Calculated properties

At the r²SCAN on r²SCAN+rVV10 geometries level, a free-standing (10-10) film of hexagonal La₂O₃, space group P-3m1, 4 cation layers thick (Miller indices referred to a 3.9 × 3.9 × 6.1 Å cell, 2×1 surface cell, 2 HF adsorbed per 48 Å² cell on each surface) (remark: not checked against measurements) shows a surface energy σ (mean of both faces, relative to the crystal and free HF at 0 K) of -0.6 J/m2 and an energy with respect to hexagonal bulk (P-3m1) and isolated HF molecules at 0 K of -208.2 meV per cation.
At the r²SCAN-D4/SMD//B3LYP-D4 with 12 explicit outer waters level, the reaction [RuO(OH)₄] + C₂H₅NO₂ ⇌ [RuO₃(C₂H₅NO₂)(H₂O)] + H₂O in aqueous solution (ligand, in any protonation state: glycinate) (remark: not checked against measurements, and ωB97M-V/SMD's mean absolute error on binding constants is 2.5 log units; a structure keeps a stray imaginary mode) shows a decadic logarithm of Keq at 25 °C of 2.8.
At the r²SCAN on HSE06 geometries level, the Al_Zr–Ta_Zr complex in baddeleyite (ZrO₂) (charge -1, spin 1/2, about C1 symmetry, nucleus: Zr with 7 O at 2.04 to 2.28 Å, 3.4 Å from the atom with the most spin) (remark: hardly checked against measurements for such a metal; the isotropic part lacks core polarization; in a test radical the isotropic part was over 25% off the all-electron value) shows a ⁹¹Zr anisotropic hyperfine coupling constant b (A∥ = a + 2b) of 0.56 MHz.
According to RPBE at r²SCAN's lattice, C on O's site next to Sr on Hf's site in HfZrO4 (Pc) (polar orthorhombic phase, Hf and Zr in alternate (001) planes, charge -2, at a 4-fold site of O, C1 symmetry, local vibrational mode: the only one, an asymmetric Zr-C-Hf stretch) (remark: its lab check passed, but had no case like this) has a vibrational frequency in the harmonic approximation of 866 cm^-1.
According to r2SCAN, Pt on Ta's site in Ta3N5 (Cmcm) (on the 8f site with 6 N neighbours at a mean 2.09 Å) has a platinum Bader net charge at a total defect charge of +3 of 0.99 e, a platinum Bader net charge at a total defect charge of -1 of 1.21 e and a platinum Bader net charge at a total defect charge of -3 of 0.62 e.
At the RPBE//rev-vdW-DF2 level, the reaction CH3CH(CH3)OH* → CH3C(CH3)OH* + H* on Rh(111) precovered with 3.0 CH2CHCH2 per nm² (1.01 nm² cell) shows a transition-state level on the energy profile, with the gas-phase reactant as zero of 2.15 eV.
At the r²SCAN ΔSCF on r²SCAN+rVV10 geometries level, a surface C atom (bonded to 3 H, and to C of the adsorbate; 0.9 Å above the adsorbate-free surface's top heavy atom) beside reacted CF2 (turned into C2H3F2 (with CH3 from the slab, on Si)) on Si(111) with a full monolayer of CH₃ in on-top sites (surface coverage 0.87 nm⁻²) (remark: other products may be lower) shows a C 1s binding energy (referenced to the vacuum level of the adsorbate-free surface, calibrated to one measured line) of 289.13 eV.
At the r²SCAN-D4//ωB97X-D3(BJ) level, the gas-phase protolysis NbCp(CO)4 + CH3OH → Nb(CH3O)(CO)4 + CpH (remark: the same calculation in ωB97M-V missed its lab check on transition metals' reaction enthalpies) shows an enthalpy of reaction at 298 K of 111.6 kJ mol⁻¹.
According to RPBE at r²SCAN's lattice, the Ga_As–Si_As complex in GaAs (charge -1, Cs symmetry, local vibrational mode: the highest of 3) (remark: the structure may be metastable in r2SCAN) has a harmonic mode frequency ω (64-site supercell, Brillouin zone sampled at one point) of 391 cm^-1.
According to BEEF-vdW on rescaled rev-vdW-DF2 geometries, H filling a single Ni vacancy 0.7 Å beneath the δ-Ni₂Si(100) surface with Ni termination (b < a < c, H sits off-centre in its vacancy, formation of the vacancy included) (remark: the same calculation in rev-vdW-DF2 missed its lab check on pure metals) has a segregation energy ΔE_seg referenced to a like site 3.8 Å beneath the surface (negative values favour this site) of -1.23 eV.
According to r²SCAN molecular dynamics, a primary knock-on carbon atom in hexagonal SiC (P6₃mc) (4H phase, 192-atom simulation cell at 0 K, primary knock-on atom at one of the nonequivalent lattice sites with 4 silicon neighbours, launched roughly 3° from [000-1] and 3° from head-on with a bonded atom, its line of flight missing the silicon atom 1.9 Å ahead by 0.1 Å) (remark: not checked against measurements) has a TDE for any surviving defect of 93.0 eV and a threshold displacement energy for Frenkel pair formation (not necessarily involving the struck atom) of 93.0 eV.
According to r²SCAN on HSE06 geometries, Li on Zn's site next to Li on Zn's site in wurtzite ZnO (P63mc) (charge -1, spin 1/2, about C1 symmetry, nucleus: Zn with 4 O at 1.94 to 1.99 Å, 1.99 Å from the atom with the most spin) (remark: the isotropic part lacks core polarization) has an isotropic hyperfine coupling constant of ⁶⁷Zn of -21.2 MHz and a ⁶⁷Zn dipolar hyperfine coupling T (A∥ = a_iso + 2T) of 3.12 MHz.
At the r2SCAN level, an O atom (bonded to 2 In and 2 Zn; 3.03 Å from the defect) at interstitial H (charge +1; as a hydroxyl; nearest metals Zn at 2.3 Å, Zn at 2.3 Å, Zn at 2.6 Å, In at 2.6 Å and In at 2.8 Å) in amorphous In-Zn oxide (In:Zn = 1:1) (remark: such values missed their lab check; a learned potential made the glass) shows a C_Q(¹⁷O) of -2.03 MHz and an EFG asymmetry parameter η of 0.48.
At the harmonic transition-state theory on RPBE//rev-vdW-DF2 level, the reaction Al(Me-amd)* → Al* + Me-amd* on Al/Ru-terminated RuAl(110) (Me-amd: N,N'-dimethylacetamidinate) (remark: DFT didn't follow the whole path) shows a lg(k_fwd/s⁻¹) at 200 °C of -9.2, a lg(k_fwd/s⁻¹) at 300 °C of -5.8, a lg(k_fwd/s⁻¹) at 400 °C of -3.5 and a lg(k_rev/s⁻¹) at 300 °C, site-normalised, unit coverages of 4.5.
According to optB88-vdW//rev-vdW-DF2, Zr(cyclo[C(CH2)CHCHCHCH])(CH3O)(MeCp)(CH3) adsorbed on Si-terminated ZrSi2(021) (axes c < a < b) (remark: the same calculation in rev-vdW-DF2 missed its lab check) has a ΔE_form (ref. Zr(s), CH₄(g), H₂O(g), H₂(g)) of 9.86 eV.
At the PBEsol on HSE06 geometries level, a Na_C center in cubic C (Fd-3m) (q = 0, S = 3/2, approximately Td symmetry) shows an integrated spin density summed over all C sites of 2.84 electrons and an integrated spin density summed over all Na sites of 0.16 electrons.